Formula, System, Method, Remark, Result
restructured form of amorphous SiO2 with F, "one impact of a neutral 50 eV Ar atom, incident at 30° from the normal, on a line that passes 1.22 Å from F at the top and 0.88 Å from O 3.1 Å below the top, slab at 0 K, depths below the host's highest atom, negative above it", r2SCAN molecular dynamics, "one trajectory, not a mean; a learned potential made the glass", kinetic energy of the projectile (at 199 fs) 4.44 eV
hydrogen-terminated silicon (100) in the 2×1 reconstruction (one H at each end of every dimer), "one impact of a neutral 15 eV Ar atom, 0° incidence, line of flight 1.92 Å from Si located 1.2 Å under the top and 0.14 Å from Si located 2.5 Å under the top, surface temperature 0 K, depths relative to the host's highest atom, below positive", r2SCAN molecular dynamics, "one trajectory, not a mean", kinetic energy of the projectile (at 1.3 fs) 15.01 eV; kinetic energy of the projectile (at 8.9 fs) 14.97 eV; kinetic energy of the projectile (at 16.6 fs) 14.81 eV; kinetic energy of the projectile (at 24.3 fs) 14.19 eV; kinetic energy of the projectile (at 32.4 fs) 12.03 eV; kinetic energy of the projectile (at 41.7 fs) 6.81 eV